Calculated properties

cubic BN, B vacancy, charge -1, spin 1, about Cs symmetry, nucleus: B with 4 N at 1.51 to 1.58 Å, 1.51 Å from the atom with the most spin, mean of 2 alike | DFT-HSE06 (remark: in a test radical the isotropic part was over 25% off the all-electron value) | principal ¹¹B hyperfine value (smallest in size): -6.65 MHz | principal ¹¹B hyperfine value (middle in size): -10.2 MHz | principal ¹¹B hyperfine value (largest in size): -11.0 MHz | core-polarization part of the isotropic ¹¹B hyperfine coupling: 0.98 MHz